Simulation summary

Calculations on fluorine incorporated on the nitrogen sublattice in titanium nitride (TiN) with r2SCAN (remark: not checked against measurements) yield a V<sub>rel</sub> of 4.4 Å^3, a slope of the defect formation energy versus biaxial strain in the (001) plane (tensile positive) of -127 meV/% and a strain derivative of the defect formation energy under uniaxial tension along [100] of -52 meV/%.
Calculations on the fluorine–sulfur complex (F<sub>i</sub>–S<sub>O</sub>) in α-quartz SiO<sub>2</sub> (charge +1, atom: F with 1 S at 1.63 Å, part of the defect) with r2SCAN yield a ground-state q<sub>Bader</sub>(F) of -0.66 e.
With HSE06+D3(BJ)//r2SCAN+rVV10, we obtain for a lone Ru atom adsorbed on H-covered Si(100)-2×1 (two H per dimer, one on each Si atom) (including any reaction with the surface) (remark: the same calculation in r2SCAN+rVV10 missed its lab check; an atom lies within the surface; it reacts with the surface, and a lower structure may well be missing) an adatom binding energy E<sub>b</sub>, free-atom reference (positive = bound) of 4.17 eV.
Calculations on a short-circuited metal-insulator-metal stack (metal: Al(111), insulator: wurtzite ZnO(0001)) (8 cation planes thick, fcc Al strained to fit the film, single domain) with r2SCAN+rVV10 (remark: this method missed its lab check; an electrode reconstructed; an interface reacted; sensitive to the k-mesh; carriers spilled into the film in r2SCAN+rVV10, so barriers and fields reflect a pinned band edge, not the interface; includes any change in the interface's bonding) yield a Δφ<sub>Bn</sub> on switching P from pointing toward the electrode to pointing away from it of -0.13 eV, a Δφ<sub>Bn</sub> on switching P from pointing toward the electrode to pointing away from it, scaled to the thick-film limit of -0.13 eV and a λ<sub>eff</sub> of -0.007 angstrom.
Calculations on RhCl(CO)<sub>2</sub>_ads + AlH<sub>2</sub>_ads → Rh(CO)<sub>2</sub>_ads + AlH<sub>2</sub>Cl_ads over Rh(111) with RPBE//rev-vdW-DF2 (remark: this method puts whole depositions too far uphill; a bond is so stretched that an adsorbate may be little more than its pieces) yield a reaction energy relative to isolated adsorbed species, without coadsorbate interactions of -1.04 eV.
With HSE06 on r2SCAN+rVV10 geometries, we obtain for monoclinic Hf<sub>0.5</sub>Zr<sub>0.5</sub>O<sub>2</sub>, space group P21/c, doped with calcium (3.12% of cation sites) and containing 1.56% compensating oxygen vacancies (clamped to the polar phase's (111) plane at 0% biaxial strain, in its own lowest orientation, one quasi-random Zr16Hf15CaO63 cell) (remark: not checked against measurements; the monoclinic phase is strongly distorted) a calculated VBM–CBM gap (counting any defect levels) of 5.37 eV.
With harmonic transition-state theory on r2SCAN+rVV10//rev-vdW-DF2, we obtain for CH<sub>3</sub>CH<sub>2</sub>CH<sub>2</sub>CH_ads → CH<sub>3</sub>CH<sub>2</sub>CH<sub>2</sub>C_ads + H_ads on aluminum-terminated RuAl(100) (remark: the same calculation in rev-vdW-DF2 missed its lab check on barriers) a log10(k<sub>1</sub>/s⁻¹), forward step, T = 200 °C of -0.5, a log10(k<sub>1</sub>/s⁻¹), forward step, T = 300 °C of 1.9, a log10(k<sub>1</sub>/s⁻¹), forward step, T = 400 °C of 3.5 and a lg(k<sub>rev</sub>/s⁻¹) at 300 °C, site-normalised, unit coverages of 7.8.
Calculations on the asymmetric Σ9[1-10](111)/(-1-15) tilt GB of an fcc Al bicrystal with RPBE (remark: the same calculation in r2SCAN missed its lab check) yield a grain boundary energy per unit area of 0.394 J m-2.